First-principles data

1. SnAg (No. 10): DFT (PBEsol) Ag-site bond length averaged over the 12 nearest neighbours 3.098 Å
2. ordered Si$_{0.5}$Ge$_{0.5}$ (No. 156), at 4.5 GPa: GFN1-xTB (tight binding) volume per atom 22.0 Å^3/atom